Within r²SCAN, substitutional In on the Ga site neighboring substitutional Si on the Ga site (In_Ga–Si_Ga) in wurtzite GaN in P6₃mc (defect charge of +1) (remark: such values missed their lab check) is found to have a N 1s E_B(defective) − E_B(pristine) in the initial-state picture for an atom 1.1 Å from the defect centre of 0.64 eV, an initial-state N 1s core-level binding-energy shift relative to the perfect crystal, averaged over 2 atoms 2.4 Å from the defect center of 0.80 eV, an initial-state N 1s core-level binding-energy shift relative to the perfect crystal, averaged over 2 atoms 2.7 Å from the defect center of 0.23 eV, a N 1s E_B(defective) − E_B(pristine) in the initial-state picture for an atom 3.2 Å from the defect centre of 0.73 eV and a N 1s E_B(defective) − E_B(pristine) in the initial-state picture for an atom 3.5 Å from the defect centre of 0.23 eV.